According to r²SCAN, Al3RhScY2Ge2 (#38) (remark: metallic, and in good metals electrons carry most of the heat) has a Pugh's ratio B/G of 1.36, a speed of sound (longitudinal) of 6.16 km/s, a transverse sound velocity of 3.75 km/s, a v_m of 4.15 km/s, a Debye temperature of 463 K and a minimum lattice thermal conductivity of 1.1 W/m-K.